Computed values

Compound; Symmetry; Case; Method; Remark; Result
NbMnRuIr; F-43m; -; hybrid DFT (HSE06); -; "density of states within about 0.4 eV of the Fermi level 0.124 states/eV per atom; spin polarisation near the Fermi level 12.46 %; largest spin moment on one atom 4.288 μB"
NbRh; P4/mmm; -; WC; -; density of states within about 0.4 eV of the Fermi level 0.855 states/eV per atom
Zr2PtPd; Pmn21; -; DFT (r2SCAN); -; "density of states within about 0.4 eV of the Fermi level 0.723 states/eV per atom; shear modulus (Hill average) 42.83 GPa; Young's modulus (Hill average) 118.1 GPa; Poisson's ratio (Hill average) 0.378; longitudinal speed of sound in a polycrystal 4.556 km/s; transverse speed of sound in a polycrystal 2.015 km/s"
TaNb4VC3; P3m1; -; BEEF-vdW; -; density of states within about 0.4 eV of the Fermi level 0.509 states/eV per atom
HfTi2Si2; P4/mbm; -; HLE17; -; density of states within about 0.4 eV of the Fermi level 0.787 states/eV per atom
Sr3NbTi2O9; P-3m1; -; DFT (r2SCAN); -; density of states within about 0.4 eV of the Fermi level 0.190 states/eV per atom
Co5NiS8; F-43m; -; rev-vdW-DF2; -; density of states within about 0.4 eV of the Fermi level 0.650 states/eV per atom
Ti5TaAl2C4; P-3m1; neutral Ta vacancy, 48-atom cell; DFT (r2SCAN); -; density of states within about 0.4 eV of the Fermi level 0.264 states/eV per atom
CrRh8; I4/mmm; neutral Rh vacancy (next to 2 Cr and 10 Rh), 27-atom cell; DFT (r2SCAN); -; density of states within about 0.4 eV of the Fermi level 1.144 states/eV per atom
Pd3S8; R-3; -; DFT (r2SCAN); -; density of states within about 0.4 eV of the Fermi level 0.458 states/eV per atom
Ga3NAsSb; Cm; neutral Sb antisite on the Ga site (site 1 of 3), 36-atom cell; r2SCAN+SOC; -; density of states within about 0.4 eV of the Fermi level 0.155 states/eV per atom
Zr6InC; R-3; B substituting for C, 1 in 4; hybrid DFT (HSE06); doubtful: the average over energy may be far from the value at the Fermi level itself, and can even change the other way; density of states within about 0.4 eV of the Fermi level 0.655 states/eV per atom